{"compound": "KBiNb2O6", "space_group": "P4mm", "method": "GGA-PBEsol", "remark": "without LO-TO splitting", "ω_max(Γ) [1/cm]": 647}
{"compound": "BeHg3S2Se2", "space_group": "Fmm2", "system": "+2% equibiaxial strain in (001)", "method": "SevenNet-0+D3(BJ) (machine-learned potential)", "remark": "without LO-TO splitting", "ω_max(Γ) [1/cm]": 498}
{"compound": "Cu2HgSiSe2Te2", "space_group": "Fmm2", "method": "GGA-PBEsol", "frequency of the lowest Γ-point optical mode (negative values denote imaginary frequencies) [1/cm]": 26.99}
{"compound": "PdAl", "space_group": "R-3m", "method": "EAM (force field)", "volume [A^3/atom]": 16.1}
{"compound": "L10 NiPd", "space_group": "P4/mmm", "method": "GGA-PBEsol", "frequency of the lowest Γ-point optical mode (negative values denote imaginary frequencies) [1/cm]": 194.6}
{"compound": "InAl4As4Sb", "space_group": "R3m", "method": "PET-OMat-S (machine-learned potential)", "C44 [GPa]": 28.45, "Hill-averaged Poisson ratio": 0.262, "Vickers hardness predicted by an empirical model [GPa]": 4.931, "aggregate compressional wave velocity V_P [km s⁻¹]": 4.954, "aggregate shear-wave velocity V_S [km s⁻¹]": 2.814, "elastic-constant Debye temperature T_D [K]": 314.6}
{"compound": "ScGe2", "space_group": "Cmcm", "system": "-1% equibiaxial strain in (001)", "method": "r²SCAN", "DOS within ~0.2 eV of E_F [states/eV per atom]": 0.367, "E_strain [meV per atom]": 1.852, "average in-plane stress (tensile positive) [GPa]": -1.661}
{"compound": "Ti6Te3Se", "space_group": "Amm2", "method": "r2SCAN+D3(BJ)", "formation enthalpy [eV atom⁻¹]": -0.74}
{"compound": "HfMoS4", "space_group": "Pm", "method": "r2SCAN+D3(BJ)", "remark": "without LO-TO splitting", "ω_max(Γ) [1/cm]": 397}
{"compound": "SrAs2SeS3", "space_group": "P1", "method": "GGA-PBEsol", "remark": "doubtful: it relaxed to a cell whose proportions differ from the given one's by over 8%", "static ε_r": 20.2}
{"compound": "Mg2SrS3", "space_group": "P-3m1", "method": "PET-OMAD-S (machine-learned potential)", "bulk modulus [GPa]": 66}
{"compound": "Fe6SnGe", "space_group": "P4/mmm", "method": "LDA", "computed band-gap energy [eV]": 0.00}